Simulation summary

## cubic NiAl [Pm-3m], randomly placed Ar atoms on Al sites, 6.1 per 100 lattice sites, or 12% of the Al sites
PBEsol results
remark: the lattice partly rebuilt itself on relaxing; a cell changed shape, which a film might not allow
atomic RMSD from ideal lattice sites: 0.78 Å
largest principal strain against the perfect crystal at equal volume, in any cell, uncertain by up to 2 points: 11.5 %

## hexagonal Sc2Al [P63/mmc], randomly placed Sc atoms on Al sites, 5.9 per 100 lattice sites, or 18% of the Al sites
PBEsol results
atomic RMSD from ideal lattice sites: 0.19 Å
largest principal strain against the perfect crystal at equal volume, in any cell, uncertain by up to 2 points: 0.5 %

## cubic Al [Fm-3m], randomly placed Hf atoms on Al sites, 12.0 per 100 lattice sites
PBEsol results
atomic RMSD from ideal lattice sites: 0.10 Å
largest principal strain against the perfect crystal at equal volume, in any cell, uncertain by up to 2 points: 0.8 %

## cubic Mo [Im-3m], randomly placed Ga atoms on Mo sites, 3.0 per 100 lattice sites
PBEsol results
atomic RMSD from ideal lattice sites: 0.02 Å
largest principal strain against the perfect crystal at equal volume, in any cell, uncertain by up to 2 points: 0.1 %